First-principles data

We ran PBEsol ΔSCF on HSE06 geometries on a Si atom (bonded to 4 O at 1.58 to 1.74 Å; 2.3 Å from the defect's centre; 3.3 Å into the amorphous SiO2 from the interface) at interstitial H (charge +1; 4.3 Å into the amorphous SiO2 from the interface) in a stack of SiO2/Si(110) (remark: atoms' shifts narrowly missed their lab check; one small model of the interface; the frozen core made Si's shifts 12% too large in test molecules; includes this model's interface dipole) and found that its core-level Si 2p binding-energy shift (relative to the mean line inside the Si without the defect) is 4.93 eV, its initial-state part of the Si 2p shift (relative to the mean line inside the Si without the defect) is 2.78 eV and its final-state (screening) part of the Si 2p shift (relative to the mean line inside the Si without the defect) is 2.15 eV.